orthorhombic beryllium silicon nitride (space group Pna2₁) (pressure: 5 GPa) was studied in DFT-r2SCAN (remark: without LO-TO splitting), where its highest Γ-point phonon frequency equals 971 cm⁻¹.
trigonal MnTe₄Ti (space group P3̄m1) (pressure: 1.5 GPa) was studied in DFT-HSE06, where its D(E) averaged from about 0.2 eV below to about 0.2 eV above EF equals 0.410 states/eV per atom, its spin polarization near EF equals 71.50 % and its largest on-site spin moment equals 3.935 μB.
Within TASK, tetragonal MgNa₂SiTe₄ (space group I4̄2m) is found to have an electron effective mass m* of 0.39 m_e.
Within mBEEF, tetragonal Al₄Mo₂Y (space group I4/mmm) is found to have a ΔHf of -0.4 eV/atom.